Compound	Space group	Case	Functional	Remark	Result
Tc3FeAl4	Pmma	-	r2SCAN	-	density ρ 6.82 g cm⁻³; energy relative to competing phases 129 meV atom⁻¹; cohesive energy (E<sub>coh</sub>) 5.05 eV per atom; total density of states (TDOS) at E<sub>F</sub> 0.56 per eV per atom
Mn<sub>12</sub>Ge<sub>5</sub>	R32	-	r2SCAN	-	mean atomic volume 15 Å³ per atom
Sc6Se5	C2/m	(10-1) surface	r2SCAN	on (10−1), with the saddle 0.10 eV below the gas	r2SCAN activation energy for NH<sub>3</sub> dissociation from the gas phase 0.00 eV
UMgPd6	P4/mmm	(113) surface	r2SCAN	-	surface energy σ 1.5 J/m^2
Ag2HgGeTe3S	Cm	-	r²SCAN+rVV10	-	mean atomic volume 29 Å³ per atom
K<sub>3</sub>BiO<sub>4</sub>	P-1	(10-1) surface	r2SCAN	-	surface energy σ 0.4 J/m^2
Mg₂Ir₅ZnB₂	P4/mbm	(110)-oriented surface	r2SCAN	-	adsorption energy E<sub>ads</sub> of H at the r2SCAN level -0.98 eV; adsorption energy of CO calculated with the r²SCAN functional -2.464 eV; E<sub>ads</sub>(H) − E<sub>ads</sub>(CO) (r²SCAN) 1.48 eV
BaSn<sub>3</sub>S<sub>4</sub>	P2<sub>1</sub>/m	(001) surface	r²SCAN+rVV10	-	E<sub>vac</sub> − E<sub>VBM</sub> (semilocal DFT) 4.56 eV; semilocal electron affinity χ = E<sub>vac</sub> − E<sub>C</sub> 3.72 eV
Mo<sub>6</sub>GaGe	Pm-3	(201) surface	r2SCAN	-	WF 4.5 eV
Ba<sub>8</sub>Ag<sub>7</sub>PbTe<sub>8</sub>F<sub>8</sub>	I-4m2	-	HSE06	-	computed band gap 0.0 eV
Hg<sub>2</sub>Cd<sub>3</sub>SeS<sub>4</sub>	I-4m2	-	r2SCAN	-	shear modulus 15 GPa; Young modulus 42 GPa
Ag<sub>2</sub>PbSe<sub>3</sub>	Cc	-	r²SCAN+rVV10	-	magnetic moment per atom 0.0 μB/atom
KCu<sub>2</sub>S<sub>3</sub>	Cmcm	-	HSEsol	-	computed band gap 0.0 eV
Li<sub>2</sub>BaTa<sub>2</sub>O<sub>7</sub>	I4/mmm	(001) surface	r²SCAN+rVV10	-	surface energy σ 1.0 J/m^2
RbNaS<sub>2</sub>O<sub>7</sub>	P-1	-	r2SCAN	-	hole polaron level above the VBM 2.82 eV; energy gain upon hole self-trapping 1.247 eV
Sr<sub>3</sub>Al<sub>3</sub>N<sub>5</sub>	P-1	-	r²SCAN+rVV10	-	enthalpy of formation -1.3 eV per atom